Calculated properties

DFT-r2SCAN predicts that rhombohedral intermetallic Ti2MnCo2Ga [R-3m] has a cell volume per atom of 13 Å^3/atom.
r2SCAN+U gives K4V2O7 [C2/m] a calculated direct gap E_g^dir of 3.93 eV.
DFT-HSE06 predicts that monoclinic LiLuW2O8 (lithium lutetium tungsten oxide) [C2/c] has a calculated direct gap E_g^dir of 5.25 eV, a theoretical density of 7.77 g/cm³ and an energy above the lowest-energy combination of other phases of 27 meV atom⁻¹.
DFT-r2SCAN gives rhombohedral intermetallic Sr3Pt18Au4 [R-3m] a cell volume per atom of 18 Å^3/atom.
DFT-HSE06 gives Na2TiO3 [C2/m] a calculated band-gap energy of 4.9 eV.
DFT-HSE06 predicts that monoclinic Mg2MnO3 (magnesium manganese oxide) [P2/c] has a maximum local magnetic moment of 4.22 μB, a saturation magnetic polarisation J_s of 0.00 T and an E(lowest non-FM order) − E(FM) of -64 meV per magnetic atom.
DFT-PBE gives rhombohedral intermetallic Dy4Tl3 [R-3] (remark: 4f moments left out) a magnetization M of 0.0 Bohr magnetons per atom.
DFT-PBE predicts that GaCr3O6 [R3] has a maximum local magnetic moment of 2.36 μB, a saturation magnetic polarisation J_s of 0.35 T and an E(lowest non-FM order) − E(FM) of -67 meV per magnetic atom.
r2SCAN+rVV10 gives orthorhombic RbPbCl3 (rubidium lead chloride) [Pnma] a theoretical density of 4.44 g/cm³, an energy above the lowest-energy combination of other phases of 14 meV atom⁻¹ and a cohesive energy (E_coh) of 3.38 eV atom⁻¹.
r2SCAN+U gives monoclinic Mn2V3O8 (manganese vanadium oxide) [C2/m] a theoretical density of 4.53 g/cm³.
DFT-r2SCAN gives monoclinic TiTeBr [Pm] a cell volume per atom of 29 Å^3/atom.
r2SCAN+rVV10 gives HfTe5 [Cmcm] a theoretical density of 6.72 g/cm³, an energy above the lowest-energy combination of other phases of -13 meV atom⁻¹, a cohesive energy (E_coh) of 3.70 eV atom⁻¹ and a total density of states (TDOS) at E_F of 0.03 per eV per atom. In experiments on it, the density is 6.858 g/cm³ (X-ray lattice constants).
DFT-r2SCAN predicts that orthorhombic NaGeB3 [Cmcm] has a formation energy from the elements of -0.1 eV atom⁻¹.
DFT-r2SCAN gives cubic NaYOsH6 (sodium yttrium osmium hydride) [F-43m] a calculated direct gap E_g^dir of 3.26 eV.
r2SCAN+rVV10 predicts that rhombohedral LiSbF6 [R-3] has a theoretical density of 4.18 g/cm³, an energy above the lowest-energy combination of other phases of -149 meV atom⁻¹ and a cohesive energy (E_coh) of 3.99 eV atom⁻¹.
r2SCAN+U predicts that monoclinic KVO3 (potassium vanadium oxide) [C2/m] has a formation energy from the elements of -2.4 eV atom⁻¹. When KVO3 (orthorhombic, Pbcm) is measured, the formation enthalpy is -1170 kJ/mol.
r2SCAN+U gives orthorhombic Y3Mn2As2F7 [Imm2] a formation energy from the elements of -3.1 eV atom⁻¹.
r2SCAN+U+rVV10 gives RbVWBr6 [P312] a cell volume per atom of 34 Å^3/atom.
DFT-r2SCAN predicts that Np2Se4S [P21/m] has a theoretical density of 8.41 g/cm³, an energy above the lowest-energy combination of other phases of 8 meV atom⁻¹, a cohesive energy (E_coh) of 4.60 eV atom⁻¹ and a total density of states (TDOS) at E_F of 0.48 per eV per atom.
DFT-HSE06 gives Li5Ca2Zr3N7 [R3m] a calculated band-gap energy of 1.3 eV.
DFT-r2SCAN gives orthorhombic TaW4C4N [Amm2] a magnetization M of 0.0 Bohr magnetons per atom.
DFT-r2SCAN predicts that orthorhombic Si4As2S11 [Amm2] has a formation energy from the elements of -0.6 eV atom⁻¹.
r2SCAN+U gives spinel ZnCr2O4 a theoretical density of 5.36 g/cm³ and an energy above the lowest-energy combination of other phases of -66 meV atom⁻¹. Experimentally, it has a density of 5.3 g/cm³ (cubic, 288 K).
DFT-r2SCAN gives rhombohedral Y2ZrBe4S (yttrium zirconium beryllium sulfide) [R-3m] a cell volume per atom of 17 Å^3/atom.
DFT-HSE06 gives Cs2TlBiF6 [Fm-3m] a calculated direct gap E_g^dir of 3.91 eV.
r2SCAN+rVV10 predicts that orthorhombic SnClF [Pnma] has a calculated band-gap energy of 3.6 eV.
r2SCAN+D4 gives monoclinic Bi4Al3I13 (bismuth aluminum iodide) [Pm] a theoretical density of 4.73 g/cm³.
DFT-r2SCAN gives tetragonal LiNiCo3S4 (lithium nickel cobalt sulfide) [P-42m] a theoretical density of 4.03 g/cm³, a cohesive energy (E_coh) of 4.13 eV atom⁻¹ and a total density of states (TDOS) at E_F of 0.07 per eV per atom.
DFT-r2SCAN predicts that hexagonal intermetallic SrLa2Zn3Sn3 [P-6m2] has a calculated band-gap energy of 0.0 eV.
r2SCAN+U predicts that tetragonal Ba2AlMoO6 (barium aluminum molybdenum oxide) [I4/mmm] has a calculated direct gap E_g^dir of 0.85 eV.
r2SCANh gives orthorhombic SrZnOS [I212121] a formation energy from the elements of -1.8 eV atom⁻¹.
r2SCAN+rVV10 gives cubic Tl2SnF6 (thallium tin fluoride) [Fm-3m] a theoretical density of 6.83 g/cm³ and a cohesive energy (E_coh) of 3.95 eV atom⁻¹.